Computed values

one O atom on free-standing graphene with a six-atom hole (one ring) whose 6 rim atoms are replaced by O, at its landing site by r²SCAN+rVV10 → max. harmonic vib. freq. of the guest (frozen host) 737 1/cm, guest harmonic frequency ω (mode 2 in descending order, sheet held rigid) 483 1/cm, ω_harm of the guest (3rd highest mode, frozen sheet) 406 1/cm